[HSE06, corrected for spin-orbit coupling] monoclinic Ag7P3PbS12 (space group #14) (remark: it relaxed far from the starting structure): energy of formation = -0.30 eV per atom
[hybrid DFT (HSE06)] CaCu5-type LaNi5: net moment = 0.43 μB per atom